Simulation summary

HSE06+D3(BJ) gives 4H(a)-TaSe2 (remark: doubtful: it includes the strain energy of another functional's geometry) a formation enthalpy of -0.91 eV per atom.
AM05 gives Sn substituting for Sb (site 1 of 3) in In2Al2PSb3 (Pm) (1 in 12) a calculated electronic gap between occupied and empty levels of 0.000 eV.
HSE06 hybrid DFT predicts that the NiZrGeAs (100) surface (P4/nmm, tetragonal) (slab thickness = 7.4 Å) has a DOS within ~0.2 eV of EF of 0.547 states/eV per atom.
optPBE-vdW predicts that the La3RhAg2In3 (10-10) surface (P-62m, hexagonal) (slab thickness = 19.5 Å) has a DOS within ~0.2 eV of EF of 0.906 states/eV per atom.